TaNbAsP (Imm2), -1.5% biaxial strain in the (001) plane
functional: vdW-DF
average Fermi velocity: 3.340 10⁵ m/s